Computed values

Al diffusion along the coincidence interface of Cu(111) with N-terminated WC-type TaN(0001), matched at 4:3 surface cells, rotated by 30°, TaN strained by -0.6% and -0.6% by DFT-r2SCAN (remark: this method missed its lab check; an idealized interface) → energy of substitutional Al relative to the lowest-energy Al configuration there 0.00 eV, energy difference between the substitutional Al–vacancy pair on Cu sites and the most stable state of Al there 0.19 eV
wurtzite Al$_{0.67}$Sc$_{0.33}$N with 8.33% Y on the cation sublattice, (0001) film, -1% biaxial strain, one Al$_{28}$Sc$_{16}$Y$_4$N$_{48}$ SQS by r2SCAN+rVV10 → effective coordination number of N 3.7, average length of bonds to N 1.963 Å
chlorine incorporated in place of oxygen in an amorphous In-Zn-O network (In-to-Zn ratio of 1 to 3), Fermi energy set to the CBM, with respect to ½Cl$_2$ and ½O$_2$ by DFT-HSE06 (remark: a learned potential made the glass; not checked against measurements; the sites that gave a value needn't be typical; some sites trap no further electrons; some of its traps are shallow in r2SCAN, and may ionise in a larger cell) → site-to-site variation (standard deviation) of ΔH$_f$ for the defect with charge -1 0.81 eV
ionization of [WO$_2$F$_2$(H$_2$O)$_2$] in water to its conjugate base [WO$_2$F$_2$(OH)(H$_2$O)]⁻ and H⁺ by r2SCAN-D4/SMD//B3LYP-D4 with 12 explicit outer waters (remark: the same calculation in ωB97M-V/SMD missed its lab check; the method's mean absolute error on like measurements is 2.6 log units) → −log₁₀ K$_a$ (T = 25 °C) 1.2
Al (aluminum) (space group #225), 1/6[11$\bar{2}$](111) slip, ε$_{xx}$ = ε$_{yy}$ = −2%, with x and y in the plane by DFT-r2SCAN (remark: not checked against measurements) → unstable stacking-fault energy, relaxed only along the normal 218 mJ/m², u$_{max}$/u$_{slip}$ on the γ-line, with relaxation only perpendicular to the slip plane 0.62, theoretical shear strength from the maximum slope of the γ-surface slip path, with relaxation only perpendicular to the slip plane 3.47 GPa, generalised stacking fault energy at complete slip, with relaxation restricted to the normal direction 161 mJ/m²
GeO$_2$ layer on a Ge(111) substrate, interface #1 by TASK (remark: one small model of the interface; the same calculation in HSE06 missed its lab check) → valence band offset, E$_{VBM}$(Ge) − E$_{VBM}$(a-GeO$_2$) 2.88 eV, electron barrier height from the Ge CBM to the amorphous GeO$_2$ CBM 1.62 eV
interface model 3 of SiO$_2$ on Si(001), Si dangling bond (backed by three Si, a centre of the Pb family) with added NH2 near the interface, 0.9 Å on the silicon side of interface no. 1 by HISS (remark: one site in one model; shallow levels aren't counted; a lower structure may be missing) → Fermi-level-independent charge state within the band gap of Si 0.00 e
3R-molybdenum disulfide (space group #160), niobium at the molybdenum position (Nb$_\text{Mo}$), using elemental reference phases for the atomic chemical potentials by DFT-HSE06 (remark: a hybrid suits this metal reservoir poorly; not checked against measurements) → ΔH$_f$ (E$_F$ = E$_{VBM}$ + E$_g$/2) -1.37 eV, favoured charge state with the Fermi energy at the middle of the band gap -1 e, charge-state -1 formation energy (E$_F$ at the VB maximum) -0.70 eV